Computed values

| crystal | symmetry | system | method | remark | result |
|---|---|---|---|---|---|
| Bi4SnY5 | #87 | 119Sn Mössbauer spectrum | r2SCAN+rVV10 | - | Sn isomer shift δ (vs. CaSnO3 or SnO2) 1.93 mm/s; tin quadrupole splitting Δ -0.17 mm/s; Sn-site V_zz 2.11 ×10²¹ V/m²; quadrupole asymmetry parameter for tin 0.00 |
| Hf2MgSc8 | #12 | - | DFT-r2SCAN | - | average Bader charge of Sc 0.73 e; average Bader charge of Mg -0.92 e; average Bader charge of Hf -2.47 e |
| ThCu2Bi2O4Te2 | #139 | - | DFT-r2SCAN | - | electronic density of states N(E_F) with SO coupling 0.019 per eV per atom |
| Al3Ru2Co | #123 | - | DFT-r2SCAN | - | magnetization M 0.0 μ_B/atom |
| BiCu3O8Se2Br | #59 | - | r2SCAN+U+rVV10 | - | magnetic transition temperature from mean-field theory (MFT) 55 K; θ_CW 55 K |
| AlNi2Ti2Sb | #122 | - | DFT-r2SCAN | - | E(VB) − E(VB−1) 0.00 eV |
| ZnRh3Y3 | #63 | - | DFT-r2SCAN | - | ħω_p 3.06 eV; square root of the mean-square Fermi velocity 3.46 ×10⁵ m/s; resistivity–mean free path product (ρλ) 19.6 ×10⁻¹⁶ Ω m²; minimum unscreened plasma frequency 2.76 eV; max. plasma freq. 3.55 eV; resistivity × MFP along the best axis 14.8 ×10⁻¹⁶ Ω m² |
| Ti3Mn2Rh | P4/mmm | - | DFT-r2SCAN | metallic, and in good metals electrons carry most of the heat | K/G 2.39; P-wave velocity V_P 5.90 km/s; shear wave velocity 3.06 km/s; Debye-averaged speed of sound 3.42 km/s; Debye characteristic temperature 426 K; minimum lattice thermal conductivity κ_min 1.2 W/mK |
| La2CaSbN | #123 | - | r2SCAN+rVV10 | - | N-site V_zz 2.75 ×10²¹ V/m²; quadrupole asymmetry parameter for nitrogen 0.00; N quadrupolar coupling constant C_Q (absolute value) 1.36 MHz; maximum nitrogen nuclear quadrupole resonance (NQR) frequency 1.02 MHz |
| HgFr2Te2 | #12 | - | r2SCAN+rVV10 | - | Fr-site V_zz 19.7 ×10²¹ V/m²; quadrupole asymmetry parameter for francium 0.31; Te-site V_zz 52.2 ×10²¹ V/m²; quadrupole asymmetry parameter for tellurium 0.16 |
| C14H14Cu2I2N4 | #15 | - | r2SCAN+rVV10 | - | elastic constant C11 21.3 GPa; elastic constant C12 11.5 GPa; elastic constant C13 12.5 GPa; elastic constant C22 20.6 GPa; elastic constant C23 9.5 GPa; elastic constant C33 20.7 GPa |
| EuPdCd | Pnma | - | DFT-r2SCAN | - | ħω_p 3.61 eV; square root of the mean-square Fermi velocity 4.47 ×10⁵ m/s; resistivity–mean free path product (ρλ) 18.9 ×10⁻¹⁶ Ω m²; minimum unscreened plasma frequency 3.29 eV; max. plasma freq. 3.98 eV; resistivity × MFP along the best axis 15.6 ×10⁻¹⁶ Ω m² |
| AgRh2Zr3 | #123 | - | DFT-r2SCAN | - | minimum Zr–Rh interatomic distance 2.83 angstrom; minimum Zr–Ag interatomic distance 2.99 angstrom |
| NH4WCl6 | #15 | - | r2SCAN+U+rVV10 | - | electron effective mass along [100] 1.8 m0; m_e*[010] 5.5 m0 |
| Rb4Ru2OCl10 | I4/mmm | - | r2SCAN+rVV10 | - | atomic volume 26 Å³/atom |
| IrPt2Sb6 | P-31m | - | DFT-r2SCAN | - | real permittivity ε′ at 633 nm 21; ε_2 at 633 nm 32 |
| BiLa6P2Te3 | #12 | - | r2SCAN+rVV10 | - | unscreened Drude ħω_p 2.38 eV; lowest unscreened intraband plasma energy over electric-field directions 1.99 eV; lowest plasmon frequency 1.34 eV; energy width of the transparent range above the plasmon 0.00 eV; solar absorptance of an opaque sample 64 %; T_lum (film thickness 10 nm) 58 % |
| MgRu2Sn2 | P4/mbm | - | DFT-r2SCAN | - | unscreened Drude ħω_p 3.78 eV; lowest unscreened intraband plasma energy over electric-field directions 3.52 eV; lowest plasmon frequency 1.00 eV; energy width of the transparent range above the plasmon 0.00 eV; solar absorptance of an opaque sample 50 %; T_lum (film thickness 10 nm) 33 % |
| AuCuTl2Cl6 | #139 | - | r2SCAN+rVV10 | - | mean Bader atomic volume of thallium 31.3 Å^3; mean Bader atomic volume of copper 10.8 Å^3; mean Bader atomic volume of gold 18.2 Å^3; mean Bader atomic volume of chlorine 26.1 Å^3 |
| Fe2La2Si2C | #12 | - | DFT-r2SCAN | - | elastic constant C44 58.2 GPa; elastic constant C55 37.6 GPa; elastic constant C66 55.5 GPa; elastic constant C15 -2.8 GPa; elastic constant C25 2.6 GPa; elastic constant C35 -30.6 GPa |
| Zn2MgCa8 | #12 | - | DFT-r2SCAN | - | E_f -0.1 eV/atom |
| Al6Au12Mn | #148 | - | DFT-r2SCAN | - | average Bader charge of Mn 1.06 e; average Bader charge of Au -1.06 e; average Bader charge of Al 1.95 e |
| Mg3AgGa4 | Immm | - | DFT-r2SCAN | - | ε″ (interband, 3 eV) 9.3; ε″ (interband, 5 eV) 2.5 |
| CsAcMo2O7 | P4/mmm | - | r2SCAN+U shifted to the HSE06 gap | - | calculated absorption onset relative to the band gap 0.53 eV; direct-transition absorption onset at α = 10 × 10⁴ cm⁻¹ 3.21 eV; 589 nm absorption coefficient due to k-conserving transitions 0.56 per μm; ideal PCE at 0.5 μm absorber thickness (direct transitions only) 11.5 % |